First-principles data

When WAlO<sub>4</sub> (space group Cmmm) is calculated with HISS, the lowest Γ-point phonon frequency excluding acoustic modes (imaginary reported as negative) is 172.3 1/cm. When Ca<sub>2</sub>Ir<sub>3</sub>Si (space group R-3m) is calculated with PET-MAD-S 1.6 (machine-learned potential) (remark: without LO-TO splitting), the highest-frequency Γ mode without LO–TO splitting is 276 1/cm.